V₃W (P4/mmm) | GGA-PBEsol | electronic density of states near the Fermi level (within about 0.4 eV) 1.314 states/eV per atom
FrPbSb (C2/m) | r²SCAN+SOC (remark: doubtful: it includes the strain energy of another functional's geometry) | E_form -0.4 eV per atom